First-principles data

Crystal & Case & Functional & Remark & Result \\
\hline
substitutional Sn on an Ga site with added F near the amorphous Al2O3/amorphous InGaZnO4 interface & depth in a-InGaZnO4 = 2.5 Å, relative to interface 1 & HISS & one site in one model; includes a wider rearrangement of the stack; not checked against measurements & binding energy (positive if bound) relative to a free F atom (Fermi level at the VBM of amorphous InGaZnO4) 1.16 eV; binding energy (positive if bound) relative to a free F atom (Fermi level at mid-gap of amorphous InGaZnO4) 2.94 eV; binding energy (positive if bound) relative to a free F atom (Fermi level at the CBM of amorphous InGaZnO4) 4.71 eV \\
defect complex of an oxygen vacancy and an added fluorine atom near the a-SiO2/a-InGaZnO4 heterointerface & depth in a-InGaZnO4 = 0.8 Å, relative to interface 1 & HSE06 & one site in one model; not checked against measurements & binding energy (positive if bound) relative to a free F atom (charge +1 before and after) 6.82 eV \\
an O vacancy with added F near the interface of amorphous HfO2 on amorphous In3GaZn2O8 & 6.4 Å into the amorphous In3GaZn2O8 from interface 1 & HSE06 & one site in one model; a lower structure may be missing; not checked against measurements & binding energy (positive if bound) relative to a free F atom (Fermi level at the VBM of amorphous In3GaZn2O8) 2.04 eV; binding energy (positive if bound) relative to a free F atom (Fermi level at mid-gap of amorphous In3GaZn2O8) 3.17 eV; binding energy (positive if bound) relative to a free F atom (Fermi level at the CBM of amorphous In3GaZn2O8) 4.31 eV \\
defect complex of an oxygen vacancy and an added fluorine atom near the a-Al2O3/a-InGaZn4O7 heterointerface & depth in a-Al2O3 = 0.2 Å, relative to interface 1 & HISS & one site in one model; a nearby site is lower; a lower state of another sort isn't counted; not checked against measurements & binding energy (positive if bound) relative to a free F atom (charge +1 before and after) 6.34 eV \\
a C dangling bond (backed by three Si) with added F near the interface of nitrided SiO2 on the polar faces of 4H-SiC & 1.0 Å into the 4H-SiC from interface 2, the C face, (000-1), of 4H-SiC against nitrided SiO2 & HISS & one site in one model; the site was built around H, so may be tight; a lower structure may be missing; not checked against measurements & binding energy (positive if bound) relative to a free F atom (charge 0 before and after) 3.56 eV; binding energy (positive if bound) relative to a free F atom (Fermi level at the VBM of 4H-SiC) 3.56 eV; binding energy (positive if bound) relative to a free F atom (Fermi level at mid-gap of 4H-SiC) 3.56 eV; binding energy (positive if bound) relative to a free F atom (Fermi level at the CBM of 4H-SiC) 2.02 eV \\
defect complex of an oxygen vacancy and an added fluorine atom near the a-HfO2/a-InGaZn4O7 heterointerface & depth in a-HfO2 = 1.0 Å, relative to interface 1 & r2SCAN & one site in one model; the defect moves or rebonds away from this site; a lower structure may be missing; not checked against measurements & binding energy (positive if bound) relative to a free F atom (Fermi level at the VBM of amorphous InGaZn4O7) 2.98 eV; binding energy (positive if bound) relative to a free F atom (Fermi level at mid-gap of amorphous InGaZn4O7) 3.64 eV; binding energy (positive if bound) relative to a free F atom (Fermi level at the CBM of amorphous InGaZn4O7) 4.30 eV \\
defect complex of an oxygen vacancy and an added fluorine atom near the a-HfO2/a-In2O3 heterointerface & depth in a-HfO2 = 1.0 Å, relative to interface 1 & HISS & one site in one model; not checked against measurements & binding energy (positive if bound) relative to a free F atom (charge +1 before and after) 6.35 eV \\
Si dangling bond (backed by two N and one O) with added F near the interface of Si2N2O on Si(001) & depth in a-Si2N2O = 3.4 Å, relative to interface 2 & r2SCAN & one site in one model; the site was built around H, so may be tight; a lower structure may be missing; not checked against measurements & binding energy (positive if bound) relative to a free F atom (charge 0 before and after) 6.01 eV; binding energy (positive if bound) relative to a free F atom (Fermi level at the VBM of Si) 4.66 eV; binding energy (positive if bound) relative to a free F atom (Fermi level at mid-gap of Si) 5.04 eV; binding energy (positive if bound) relative to a free F atom (Fermi level at the CBM of Si) 5.42 eV \\
defect complex of an oxygen vacancy and an added fluorine atom near the a-HfO2/a-InGa3Zn2O8 heterointerface & depth in a-InGa3Zn2O8 = 1.4 Å, relative to interface 1 & HISS & one site in one model; includes a wider rearrangement of the stack; not checked against measurements & binding energy (positive if bound) relative to a free F atom (charge +1 before and after) 5.85 eV; binding energy (positive if bound) relative to a free F atom (Fermi level at the CBM of amorphous InGa3Zn2O8) 4.48 eV \\
F-decorated O vacancy close to the interface of HfO2 on Si(001) & 0.3 Å into the amorphous HfO2 from interface 1, the upper (001) face of Si against HfO2 & HISS & one site in one model; not checked against measurements & binding energy (positive if bound) relative to a free F atom (charge +1 before and after) 6.36 eV \\
oxygen vacancy after F addition in the near-interface region of Al2O3 (amorphous) on In2O3(001) (bixbyite) & 2.4 Å from interface 1, on the bixbyite In2O3 side & HSE06 & one site in one model; not checked against measurements & binding energy (positive if bound) relative to a free F atom (charge +1 before and after) 5.78 eV; binding energy (positive if bound) relative to a free F atom (Fermi level at the VBM of bixbyite In2O3) 2.92 eV; binding energy (positive if bound) relative to a free F atom (Fermi level at mid-gap of bixbyite In2O3) 4.22 eV; binding energy (positive if bound) relative to a free F atom (Fermi level at the CBM of bixbyite In2O3) 5.52 eV \\
defect complex of an oxygen vacancy and an added fluorine atom near the a-HfO2/a-InGaZnO4 heterointerface & depth in a-InGaZnO4 = 2.4 Å, relative to interface 1 & HISS & one site in one model; includes a wider rearrangement of the stack; not checked against measurements & binding energy (positive if bound) relative to a free F atom (charge +1 before and after) 5.82 eV \\
Si dangling bond (backed by two Ge and one Si) with added F near the interface of HfO2/SiO2 on Si0.75Ge0.25(001) strained to Si & interface 4: lower (001) face of Si0.75Ge0.25 abutting SiO2, 0.6 Å into Si0.75Ge0.25 & r2SCAN & one site in one model; the site was built around H, so may be tight; a lower structure may be missing; not checked against measurements & binding energy (positive if bound) relative to a free F atom (charge 0 before and after) 5.53 eV; binding energy (positive if bound) relative to a free F atom (Fermi level at the VBM of Si0.75Ge0.25) 5.53 eV; binding energy (positive if bound) relative to a free F atom (Fermi level at mid-gap of Si0.75Ge0.25) 5.52 eV; binding energy (positive if bound) relative to a free F atom (Fermi level at the CBM of Si0.75Ge0.25) 5.23 eV \\
defect complex of an oxygen vacancy and an added fluorine atom near the a-Al2O3/a-In3GaZn2O8 heterointerface & depth in a-Al2O3 = 0.4 Å, relative to interface 1 & r2SCAN & one site in one model; a lower structure may be missing; not checked against measurements & binding energy (positive if bound) relative to a free F atom (Fermi level at the VBM of amorphous In3GaZn2O8) 3.60 eV; binding energy (positive if bound) relative to a free F atom (Fermi level at mid-gap of amorphous In3GaZn2O8) 4.19 eV; binding energy (positive if bound) relative to a free F atom (Fermi level at the CBM of amorphous In3GaZn2O8) 4.78 eV \\
a Ge dangling bond (backed by two Si and one Ge) with added F near the interface of SiO2 on relaxed Si0.25Ge0.75(001) & 1.4 Å into the Si0.25Ge0.75 from interface 1 & HSE06 & one site in one model; the site was built around H, so may be tight; a lower structure may be missing; not checked against measurements & binding energy (positive if bound) relative to a free F atom (charge 0 before and after) 4.56 eV; binding energy (positive if bound) relative to a free F atom (Fermi level at the VBM of Si0.25Ge0.75) 4.56 eV; binding energy (positive if bound) relative to a free F atom (Fermi level at mid-gap of Si0.25Ge0.75) 4.56 eV; binding energy (positive if bound) relative to a free F atom (Fermi level at the CBM of Si0.25Ge0.75) 4.24 eV \\
O vacancy with added F near the interface of amorphous Al2O3 on β-Ga2O3(-201) & 1.1 Å into the β-Ga2O3 from interface 1 & HISS & one site in one model; not checked against measurements & binding energy (positive if bound) relative to a free F atom (charge +1 before and after) 6.40 eV; binding energy (positive if bound) relative to a free F atom (Fermi level at the VBM of β-Ga2O3) 2.86 eV; binding energy (positive if bound) relative to a free F atom (Fermi level at mid-gap of β-Ga2O3) 5.54 eV; binding energy (positive if bound) relative to a free F atom (Fermi level at the CBM of β-Ga2O3) 3.75 eV \\